Crystal, System, Functional, Remark, r(Ru-O) [Å], Ru-Ru bond length (min) [Å], Maximum bond distance r_max(Ru–Ru) [Å], Ru(surface)-C(adsorbate) bond distance [Å], Ru(surface)-Cr(adsorbate) bond distance [Å]
Ru(0001) surface with a 1/4 ML p(2×2) oxygen adlayer in hcp hollow sites, "surface Ru atom (bonded to O and 9 Ru, and to C and Cr of the adsorbate; 1.0 Å below the adsorbate-free surface's top heavy atom; one of 2 alike) beside reacted Cr(CO)6 (split into C5CrO5 (on Ru) and CO (on Ru)), coverage 0.99 per nm²", r2SCAN+rVV10, other products may be lower, 2.04, 2.60, 2.84, 2.32, 2.70